DFT-PBE run on MoW3S6Se2 [P3m1] (remark: doubtful: it includes the strain energy of another functional's geometry) finished: energy of formation = -0.78 eV per atom